When YSc2GaN4 (P1) (Cm order with 46% unlike pairs) is calculated with TM (remark: doubtful: it includes the strain energy of another functional's geometry), the relative energy vs. the Cm ordering with 54% heteroatomic pairs is 19.36 meV/atom.